Simulation summary

adsorbed CH$_{3}$CH on Ir(111); rev-vdW-DF2; shortest C–Ir bond length between adsorbate and surface: 2.09 Å; longest intra-adsorbate C-H bond length: 1.12 Å; carbon–carbon bond length in the adsorbate: 1.51 Å